{"compound": "rubidium lanthanum cerium sulfide (Rb4La3CeS8)", "space_group": "R-3m, no. 166", "method": "r2SCAN+rVV10", "formation enthalpy [eV/atom]": -2.17}
{"compound": "intermetallic Sc2Ni2Cu", "space_group": "C2/c, no. 15", "method": "DFT-r2SCAN", "shortest Ni–Ni distance [Å]": 2.34, "shortest Ni–Cu bond length [Å]": 2.43, "shortest Sc–Ni bond length [Å]": 2.64}